First-principles data

Crystal	System	Theory	Remark	Si 2p BE shift vs. the same atom without the defect [eV]
SiO2 on Si(001) under 1.5% biaxial compression	Si atom (bonded to 4 O at 1.59 to 1.64 Å; 4.6 Å from the defect's centre; 5.4 Å into the amorphous SiO2 from the other interface) at interstitial H (charge +1; 4.8 Å into the amorphous SiO2 from the interface) in a stack	HSE06 ΔSCF	atoms' shifts narrowly missed their lab check; one small model of the interface; the frozen core made Si's shifts 12% too large in test molecules	0.71